At the r2SCAN meta-GGA level, a freestanding [010]-oriented nanowire, 0.57 nm in diameter, of Ni2Si in Pnma (9 atoms per unit cell, composition Ni6Si3) shows a fraction of bulk bonds broken in the ideal cut (bond cutoff 2.78 Å) of 41 % and a ratio of undercoordinated to total atoms Nuc/N_tot for the ideal bulk truncation of 100 %.